Simulation summary

Within GGA-PBEsol, Au₄Cu (I4/mmm) is found to have a formation energy of -0.03 eV/atom.

Mn₄CuAl₅ (110) (P4/mmm) (d_slab = 7.8 Å) was studied in r2SCAN meta-GGA (remark: doubtful), where its work function equals 4.59 eV.

CrMoAs2 (Pmc21) was studied in r2SCAN+rVV10, where its calculated band gap equals 0.00 eV.

The (100) surface of Au4Cu4In (I4/m) (8.0 Å film) was studied in HSE06 hybrid DFT, where its calculated band gap equals 0.00 eV.

Within HSE06 hybrid DFT, La₂Y₂PtCu₃ (Pmm2) is found to have a volume of 23.9 Å³/atom.

The V_Al⁰ defect (next to 9 Al and 3 Cu) in MoCuAl₁₀ (P1̄) (36 atoms per supercell, pure elements as reference) was studied in GGA-PBEsol, where its formation energy equals 0.26 eV.

Au₅Zn₄Al (P4/mmm) was studied in PET-MAD-S 1.6 (machine-learned potential) (remark: doubtful: it relaxed to a cell whose proportions differ from the given one's by over 8%), where its formation energy equals -0.22 eV/atom.

Within GGA-PBEsol, NaCu3ZrSe2S2 (Cmm2) is found to have a formation energy of -0.73 eV/atom.